When O interstitial in low-density amorphous InGaZnO₄ (5.24 g/cm³) (at a site where it rests at charge 0 as a peroxide ion, with O bonded to Ga at 1.91 Å, Ga at 1.95 Å, and O bonded to In at 2.17 Å) is calculated with HISS (remark: a learned potential made the glass; not checked against measurements, and a related check on crystals missed; a single hole may be bound too weakly; one site in one model; a lower form of another sort isn't counted), the (-1/0) acceptor level below the conduction band is 1.05 eV, the (-2/-1) double acceptor level below the conduction band is 1.60 eV, the (-1/0) acceptor level above the valence band is 2.43 eV and the (-2/-1) double acceptor level above the valence band is 1.87 eV.